Calculations on ordered Ga<sub>0.5</sub>Al<sub>0.5</sub>N(100) surface (Pmc2<sub>1</sub>, #26) (outermost layer GaN, subsurface AlN and, on the other side, outermost layer AlN, subsurface GaN) with DFT (r2SCAN) yield a mean E<sub>surf</sub> of 2.23 J/m², an E − E<sub>VBM</sub> of occupied surface states of 0.14 eV, a surface LUMO depth below the bulk conduction band minimum of 0.36 eV and a mean tensile surface stress τ (in-plane average) of -0.9 N/m.
Calculations on O vacancy in Ca3SiO (Pnma) (in the growth that favours it most) with r2SCAN with HSE06 band edges (remark: further charges may be stable) yield an energy of formation for net charge +1 with the electron chemical potential at the VBM of 0.67 eV and an energy of formation for net charge 0 with the electron chemical potential at the VBM of 0.79 eV.
Calculations on Ag<sub>2</sub>Eu<sub>3</sub>(110) surface (P4/mbm, #127) (outermost layer 2 Eu, subsurface Eu and, on the other side, outermost layer Eu, subsurface Ag) with DFT (r2SCAN) yield a mean E<sub>surf</sub> of 0.67 J/m² and a mean tensile surface stress τ (in-plane average) of 0.6 N/m.
With DFT (r2SCAN), we obtain for ordered Ta<sub>0.5</sub>Nb<sub>0.5</sub>C(10-11) surface (R-3m, #166) (outermost layer Nb, subsurface C and, on the other side, outermost layer C, subsurface Ta) a mean E<sub>surf</sub> of 2.92 J/m² and a mean tensile surface stress τ (in-plane average) of 0.2 N/m.
Calculations on a hydrogen–nitrogen defect pair (H<sub>i</sub>–N<sub>As</sub>) in cubic GaAs with hybrid DFT (HSE06) (remark: the host may rearrange around N_As–H_i(-1); shallow levels aren't counted) yield a lowest stable net charge of -1 e.
With r2SCAN+rVV10, we obtain for PdMnTe<sub>4</sub> (C2/m, #12) a layer exfoliation energy of 29.5 meV/Å², an E<sub>exf</sub> per atom of 137 meV per atom, a single-layer electronic density of states at the Fermi energy of 0.38 per eV per atom, a monolayer work function of 4.71 eV and a monolayer thickness between outermost atomic centers of 3.00 Å.
Calculations on a statistically disordered mixed crystal of Sn<sub>x</sub>Mo<sub>1−x</sub>S<sub>2</sub> (x = 0.619) (P-3m1, #164) with r2SCAN+rVV10 yield a mixing energy per atom (ΔE<sub>mix</sub>) of 40.5 meV per atom, a mixing enthalpy interaction parameter of 0.516 eV per shared site, a net spin magnetic moment per atom of 0.10 μ_B/atom, a theoretical density of 4.42 g/cm³ and a volume in excess of the Vegard's law prediction of 3.8 %.
With r2SCAN with HSE06 band edges, we obtain for a cobalt dopant on a tin site (Co<sub>Sn</sub>) in SnCdCu<sub>2</sub>Se<sub>2</sub>S<sub>2</sub> (Fmm2, #42) a N<sub>unpaired</sub> (q = 0) of 1 and a N<sub>unpaired</sub> (q = -1) of 4.